Simulation summary

When a Si dangling bond (backed by three Si, a centre of the Pb family) near the interface of SiO2 on a Si(001) substrate (model #2) (1.2 Å into the Si from interface 2, total charge 0, reaction: Si-H + H′2 → Si-H′ + HH′) is calculated with RPBE (remark: one path at one site in one model; the reactants have a lower arrangement; the same calculation in HSE06 missed its lab check), the forward energy barrier is 2.23 eV and the reaction energy is -0.14 eV.
We ran r2SCAN+rVV10 on a regular Si-Si bond near the SiO2/Si0.75Ge0.25(001) interface with Si0.75Ge0.25 strained to Si (1.6 Å into the Si0.75Ge0.25 from interface 1, total charge 0, reaction: Si-Si + NH3 → Si-NH2 + H-Si) (remark: one path at one site in one model; the start differs between HSE06 and r2SCAN; not checked against measurements) and found that its forward energy barrier is 2.37 eV and its reaction energy is 0.68 eV.